Calculated properties

1. YV2Ge2 (space group I4/mmm): DFT-LDA volume 16.5 Å³ per atom